{"compound": "alpha-quartz SiO2", "system": "complex of P substituting for Si and interstitial H, total spin moment of 1 μB in the +1 charge state and 0 μB in the 0 charge state, with a metastable structure in the 0 charge state", "method": "r2SCAN meta-GGA", "remark": "it has rearranged away from the named sites; one charge is never the lowest (negative U); one vibration describes it poorly; such values missed their lab check", "electron–phonon coupling strength (Huang–Rhys factor) in charge state +1, from the geometry of charge state 0": 21, "effective phonon energy at charge +1, +1/0 configuration coordinate [meV]": 74, "electron–phonon coupling strength (Huang–Rhys factor) in charge state 0, from the geometry of charge state +1": 24, "effective phonon energy at charge 0, +1/0 configuration coordinate [meV]": 78, "free-to-bound emission linewidth at 0 K (electron capture in charge state +1) [eV]": 0.63}
{"compound": "β-Ga2O3", "system": "complex of S substituting for O and interstitial H, O site surrounded by 3 Ga atoms averaging 1.91 Å away, m_tot(q = +3) = 0 μB, m_tot(q = +2) = 1 μB", "method": "r2SCAN meta-GGA", "remark": "one charge is never the lowest (negative U); the pair isn't bound at some charges; one vibration describes it poorly; from an extrapolated curve; such values missed their lab check", "electron–phonon coupling strength (Huang–Rhys factor) in charge state +3, from the geometry of charge state +2": 32, "electron–phonon coupling strength (Huang–Rhys factor) in charge state +2, from the geometry of charge state +3": 66}
{"compound": "alpha-Al2O3", "space_group": "R-3c", "system": "complex of Mg substituting for Al and interstitial H, total spin moment of 0 μB in the 0 charge state and 1 μB in the -1 charge state, with a metastable structure in the 0 charge state", "method": "DD-r2SCAN", "remark": "one charge is never the lowest (negative U); one vibration describes it poorly; from an extrapolated curve; such values missed their lab check", "electron–phonon coupling strength (Huang–Rhys factor) in charge state -1, from the geometry of charge state 0": 63}